Q: What does HSE06 on r2SCAN+rVV10 geometries give for Al-doped polar orthorhombic ZrO₂ (Pca2₁) with Al on 6.25% of cation sites and charge-compensating vacancies on 1.56% of O sites (uniform switching through the tetragonal structure, (111) film, ε_biax = -1%, one quasirandom Zr₃₀Al₂O₆₃ cell) (remark: not checked against measurements; the polar phase is strongly distorted; the reversed state isn't stable)?
A: The energy barrier to the tetragonal phase is 4.7 meV per formula unit.

Task: estimate the r2SCAN meta-GGA result for Ga-vacancy-assisted migration of Ga-site Si in GaAs (path: the lowest for long-range travel, charge -2) (remark: this method missed its lab check).
Answer: Em(ΔV/V0 = -1.5%, hydrostatic strain) 2.446 eV, Em(ΔV/V0 = +1.5%, hydrostatic strain) 2.457 eV, minimum hopping barrier among orientations at ε_biaxial = -2% in the (001) plane 2.238 eV, minimum hopping barrier among orientations at ε_biaxial = +2% in the (001) plane 2.335 eV, migration energy at -1% strain under uniaxial stress along [110], most favorable orientation 2.397 eV and migration energy at +1% strain under uniaxial stress along [110], most favorable orientation 2.434 eV